Simulation summary

B2 TaMo, (111) plane strained biaxially by +1.5%; r2SCAN; lowest optical phonon at the zone centre (negative if imaginary): 219.6 cm⁻¹
ordered MgZr0.5Ti0.5O3 (space group No. 123), P = 5 GPa; PBE0; computed smallest direct gap: 3.267 eV
NiAs-type titanium arsenide, (0001) plane strained biaxially by -0.8%; PBEsol; volume: 17.0 Å³/atom
TiCoSi (space group No. 189); PBEsol; lattice constant a: 5.956 Å; lattice constant c: 3.681 Å; density: 5.943 g/cm³; mean distance to the nearest neighbour: 2.390 Å; shortest distance from Si to its first shell of neighbours: 2.305 Å; longest distance from Si to its first shell of neighbours: 2.591 Å
cobalt chloride, sheet, ε_biax = +3.6% in plane; HSE06; computed band gap: 4.27 eV
Na2PtO3 (space group Fddd), -1% biaxial strain in the (001) plane; WC; mean electron effective mass: 1.80 m_e
zinc-blende aluminum phosphide; GW (G₀W₀@PBE); computed smallest direct gap: 4.204 eV; vs experiment: smallest direct gap 3.62 eV (zincblende, 300 K, excitonic gap, photoluminescence)
titanium digermanide (space group No. 139); PBE; density: 6.508 g/cm³; mean distance to the nearest neighbour: 2.768 Å; lattice constant a: 3.373 Å; lattice constant c: 8.664 Å; shortest distance from Ti to another atom: 2.768 Å; vs experiment: TiGe2 (TiSi2 type, Fddd): density 6.69 g/cm³ (X-ray)